Calculated properties

According to hybrid DFT (HSE06), Zn replacing Al in Al1 Pt3 [P4/mbm] (25% Zn) has an electronic density of states near the Fermi level (within about 0.4 eV) of 0.457 states/eV per atom.

At the DFT-LDA level, Co1 Mn3(0001) surface [P6$_{3}$/mmc] (3.9 Å film) shows a work function of 5.3 eV.

At the DFT (PBEsol) level, Al replacing In (site 1 of 2) in InVO$_{4}$-I (1 in 4) shows a substitution energy E$_{sub}$ of -2.9 eV.

At the rev-vdW-DF2 level, Mo1 Ti5 [P$\bar{1}$] shows an electronic density of states near the Fermi level (within about 0.4 eV) of 1.311 states/eV per atom.